formula; symmetry; system; theory; remark; κ_lat at 300 K with the defects modeled as pure mass disorder [W m⁻¹ K⁻¹]
ZnInGaO4; R3m; Be on Ga's site, ordered model, charge +1, no free-carrier scattering, 1e20 defects/cm³, averaged over directions; r²SCAN + T-matrix and Boltzmann transport; "this method missed its lab check on dopants that give free carriers; the real, disordered material conducts heat much less well"; 23.2